formula  symmetry  case  method  incompressibility [GPa]  expt.
tetragonal Mo-Co-Rh-Ga compound MoCoRhGa  P4/nmm  1/1 SL  PET-OMat-S (machine-learned potential)  203  -
triclinic Cd₃Hg₃S₄Se₂  P1  1/1 SL  PBEsol  58  -
Sr2LiCuP2  Pmm2  2 + 2 superlattice  PET-OMat-S (machine-learned potential)  50  -
tetragonal Cd-Ti-Al compound CdTiAl₂  P4/mmm  -  r2SCAN  106  -
tetragonal ordered CaPbAs₀.₅P₀.₅  P4mm  -  LDA  48  -
MgZnS2  P3m1  1 + 1 superlattice  WC  64  -
monoclinic lithium thallium chloride LiTlCl₄  C2/m  -  rev-vdW-DF2  18  -
beta-mercury sulfide  F4̄3m  -  LDA  67  HgS (phase not stated): bulk modulus = 68.6 GPa
rhombohedral hafnium zinc nitride Hf₂ZnN  R3̄m  -  PET-OMAD-S (machine-learned potential)  147  -
Mn6O  P-31m  -  MACE-MPA-0 (machine-learned potential)  67  -
Al2AsP  P-6m2  3 + 3 superlattice  r2SCAN  103  -
ZrCu2Ag3  Imm2  -  MACE-MPA-0 (machine-learned potential)  115  -
monoclinic BaSr₂TeSe₂  Cc  -  MACE-MPA-0+D3(BJ) (machine-learned potential)  39  -
NiPtAu2Ag4  Pm  1 + 1 superlattice  MACE-MPA-0 (machine-learned potential)  114  -
tetragonal ordered Fe₃Si₀.₅Ge₀.₅  P4̄m2  2/2 SL  r2SCAN  172  -
MgZrNi4  F-43m  -  rVV10  151  -
ZrTiSi  Pma2  2 + 2 superlattice  PBEsol  130  -
TaNbS4  P-3m1  2 + 2 superlattice  rVV10  53  -
tetragonal Fe-Pt-Ni compound FePtNi₂  I4̄m2  -  SevenNet-0 (machine-learned potential)  161  -
cubic Ta-Ru-Co-Al compound TaRuCoAl  F4̄3m  -  MACE-MPA-0 (machine-learned potential)  247  -
cubic magnesium zinc carbide MgZnC  F4̄3m  1/1 SL  PBEsol+D3  133  -
orthorhombic La-Y-Os compound LaYOs₄  Pmma  2/2 SL  PBEsol  208  -
cubic Pd-Ga compound PdGa  Pm3̄m  -  PBEsol  160  -
MnNi2Pd2Cu3  P4mm  1 + 1 superlattice  PET-OMat-S (machine-learned potential)  142  -
tetragonal Cu₃FeSe₂S₂  P4̄2m  2/2 SL  r2SCAN  39  -
orthorhombic LaCoInGaBi  Pmmm  1/1 SL  r2SCAN  70  -
CrHfN2  I41/amd  -  PBEsol  257  -
TiNbAl2  P4/mmm  2 + 2 superlattice  HSE06  139  -
Nb2NiPtGe2  P21/c  2 + 2 superlattice  PET-OMat-S (machine-learned potential)  192  -
MgAs2  I4122  -  MACE-MPA-0 (machine-learned potential)  40  -
tetragonal Ca₆Mg₂CN  P4/mmm  1/1 SL  PBEsol  42  -
monoclinic ordered Ga₂Se₁.₅S₀.₅Te  Cm  -  SevenNet-l3i5 (machine-learned potential)  23  -